Simulation summary

Sc₂Rh₅ZnB₂ (P4/mbm, #127), neutral rhodium on the zinc site (Rh(Zn)), relative to the pure elements, supercell of 40 atoms / SevenNet-l3i5 (machine-learned potential) / formation enthalpy: 1.39 eV
Ti₅MnIr₆ (Immm, #71), neutral manganese on the iridium site (Mn(Ir)) (13-fold site), relative to the pure elements, supercell of 24 atoms / SevenNet-l3i5 (machine-learned potential) / formation enthalpy: 1.12 eV
Hf₃Zr₂C₅ (I4/mmm, #139), neutral missing hafnium atom (v(Hf)) (site 2 of 2), relative to the pure elements, supercell of 50 atoms / PET-MAD-S 1.6 (machine-learned potential) / formation enthalpy: 9.11 eV
Cr₂AgS₄ (I4₁/amd, #141), neutral helium interstitial (Heᵢ), relative to the pure elements, supercell of 28 atoms / r²SCAN (remark: doubtful: the cell, or its vacuum, may be too small for this result) / formation enthalpy: 1.95 eV